Computed values

## ScF3 (space group P-3m1)
HSE06 hybrid DFT results
calculated minimum vertical band gap: 8.276 eV

## In4Al3GaS12 (space group R3)
SevenNet-l3i5 (machine-learned potential) results
C44: 16.28 GPa
Poisson's ratio (Voigt–Reuss–Hill average): 0.364
v_L (polycrystal): 5.205 km s⁻¹
polycrystalline shear wave velocity: 2.407 km s⁻¹
θ_D^el: 296.1 K